We ran DFT-PBEsol on scheelite lanthanum niobate and found that its lattice constant a is 5.368 Å, its lattice constant c is 11.49 Å, its density is 5.937 g/cm³, its mean distance to the nearest neighbour is 1.969 Å and its shortest distance between two atoms is 1.867 Å. In experiments on LaNbO4 (monoclinic, C2/c), the density is 5.906 g/cm³ (powder, X-ray density, XRD unit cell). We ran DFT-PBEsol on SnGeSi2O8 in Pm, #6 and found that its lattice constant a is 4.362 Å, its lattice constant b is 2.870 Å and its lattice constant c is 8.893 Å.